First-principles data

| Compound | Symmetry | Theory | Remark | Formation enthalpy [eV atom⁻¹] |
|---|---|---|---|---|
| HgZn5S4Te2 | R3 | LDA | doubtful: it includes the strain energy of another functional's geometry | -0.59 |
| ordered GaP0.25Sb0.75 | Amm2 | AM05 | doubtful: it includes the strain energy of another functional's geometry | -0.15 |
| ordered Hg0.2Zn0.8Se0.2Te0.8 | R3m | r2SCAN | - | -0.51 |
| Ca2YS3 | P-3m1 | HSE06 | - | -2.27 |
| ordered Hg0.4Cd0.6S | R3m | PBEsol | - | -0.46 |
| RhCu5 | Cmmm | OFR2 | - | 0.02 |
| CsHgBiF6 | P3 | PBEsol | - | -2.16 |
| ZrRuPdSi2 | I-4m2 | SevenNet-0 (machine-learned potential) | - | -0.81 |